| Crystal | System | Functional | Remark | Result |
|---|---|---|---|---|
| *HCHO → *HCO + *H over Ru(10-15) | - | RPBE//rev-vdW-DF2 | - | barrier height from the adsorbed reactant to the transition state 0.26 eV; ETS relative to the gas-phase reactant -0.94 eV |
| the reaction C2H5* → CH3CH* + H* on Ni/Si-terminated NiSi(111) | - | r2SCAN+rVV10//rev-vdW-DF2 | the same calculation in rev-vdW-DF2 missed its lab check; the barrier may be too low, as DFT didn't follow the whole path | barrier height from the adsorbed reactant to the transition state 1.38 eV |
| reaction Mo((CH3)3CN)2(N(CH3)2)2(NH2)* → Mo((CH3)3CN)2(HN(CH3)2)(N(CH3)2)(NH)* on Mo/N-terminated β-Mo2N(001) | - | rev-vdW-DF2 | this method missed its lab check; the program warned about an electronic state; a much lower path may exist | barrier height from the adsorbed reactant to the transition state 2.20 eV |
| CpAl(N(CH3)2)(ads) → Al(N(CH3)2)(ads) + Cp(ads) on the Al/Sc-terminated (111) surface of Al3Sc | - | RPBE//rev-vdW-DF2 | - | barrier height from the adsorbed reactant to the transition state 0.49 eV |
| CCHCHCHCO* → CHCHCHC* + CO* on Ni(111) | - | RPBE//rev-vdW-DF2 | - | barrier height from the adsorbed reactant to the transition state 0.42 eV |
| surface reaction SiCl2OC(CH3)(CHC(CH3)(O))(ads) → acac(ads) + SiCl2(ads) on CsCl-type RuSi(110) with Ru/Si termination | acac: acetylacetonate | optB88-vdW//rev-vdW-DF2 | the same calculation in rev-vdW-DF2 missed its lab check | barrier height from the adsorbed reactant to the transition state 1.09 eV |
| reaction Mo(N(CH3)2)* → Mo* + N(CH3)2* on Si-terminated tetragonal MoSi2(112) | - | rev-vdW-DF2 | this method missed its lab check; the saddle has no imaginary mode on a rigid slab; the barrier may be too low, as DFT didn't follow the whole path | barrier height from the adsorbed reactant to the transition state 0.97 eV |
| the reaction Me-amd* → CH3NC(CH3)NCH2* + H* on Ni-terminated δ-Ni2Si(100) (axes b < a < c) | Me-amd: N,N'-dimethylacetamidinate | optB88-vdW//rev-vdW-DF2 | the same calculation in rev-vdW-DF2 missed its lab check | barrier height from the adsorbed reactant to the transition state 0.96 eV |
| *IrI2 → *IrI + *I over Ir(111) | - | rev-vdW-DF2 | this method missed its lab check | barrier height from the adsorbed reactant to the transition state 0.30 eV |
| the reaction chain-C6* → 2 CCC* on Al/Ir-terminated IrAl(110) | chain-C6: a chain of bare carbon atoms | RPBE//rev-vdW-DF2 | - | barrier height from the adsorbed reactant to the transition state 1.91 eV |
| reaction AlH3(N(CH3)3)* → AlH2(N(CH3)3)* + H* on Al-terminated γ-TiAl(110) | - | rev-vdW-DF2 | this method missed its lab check | barrier height from the adsorbed reactant to the transition state 0.22 eV; ETS relative to the gas-phase reactant -1.68 eV |
| dissociation of adsorbed NH2 into adsorbed NH and an adsorbed H atom on Si-terminated MnP-type RhSi(011) (axes b < a < c) | - | rev-vdW-DF2 | this method missed its lab check | barrier height from the adsorbed reactant to the transition state 1.81 eV |